V4AgGaC2 (#187)
functional: r2SCAN meta-GGA
formation energy from the elements: -0.46 eV atom⁻¹

ordered ZnS0.5Te0.5 (#156), neutral missing Zn atom (site 4 of 8), 48-atom cell
functional: PBE0-1/3
remark: doubtful: the run may have ended in a false, metastable or unconverged electronic or spin state
computed widest gap in the density of states around EF: 1.593 eV
computed highest occupied to lowest unoccupied eigenvalue gap: 0.000 eV
net spin magnetisation per cell: 0.000 μ_B
largest local magnetic moment (spin contribution): 0.028 μ_B
measured: undoped ZnS0.5Te0.5 (alloy): band gap 2.36 eV

ordered ZrIn0.5Ga0.5 (#123)
functional: DFT (PBEsol)
V/N: 19.7 Å³ per atom

Ca3AgGa3Sn2 (#189)
functional: MACE-MPA-0 (machine-learned potential)
remark: without LO-TO splitting
highest-frequency Γ mode without LO–TO splitting: 182 cm-1

Sc6CoAg2 (#38), neutral missing Sc atom (site 4 of 4), 27-atom cell
functional: DFT (PBEsol)
electronic density of states near the Fermi level (within about 0.4 eV): 1.329 states/eV per atom

HgMoNi2 (#123)
functional: SG4
V/N: 13.9 Å³ per atom

KNa2Cu3P2 (#166), Zn dopant on a Cu site, 1 in 12
functional: vdW-DF-cx
remark: doubtful: it includes the strain energy of another functional's geometry
substitution energy: 0.40 eV

MnIr3Al2 (P4/mmm), neutral Al vacancy, 24-atom cell, from the pure elements
functional: DFT (PBEsol)
defect formation enthalpy ΔHf: 3.34 eV

NiAs-type AlP (P63/mmc), Ir substituting for Al, 2.78% Ir
functional: r2SCAN+SOC
remark: doubtful
electronic density of states near the Fermi level (within about 0.4 eV): 0.164 states/eV per atom

FeF3 (#141), Zn dopant on a Fe site, 1 in 8
functional: r2SCAN+rVV10
remark: doubtful: the moment doesn't fit the electron count, so bands are partly filled on this k-mesh
net spin magnetisation per cell: 5.333 μ_B
largest local magnetic moment (spin contribution): 4.154 μ_B

ScSeS (P-1)
functional: SevenNet-0 (machine-learned potential)
remark: without LO-TO splitting
highest-frequency Γ mode without LO–TO splitting: 247 cm-1

ordered Hf0.75Ti0.25TaSi (#38)
functional: BEEF-vdW
electronic density of states near the Fermi level (within about 0.4 eV): 0.549 states/eV per atom
TaTiSi–HfTaSi mixing energy (P4/mbm endmembers as reference): 5.472 meV atom⁻¹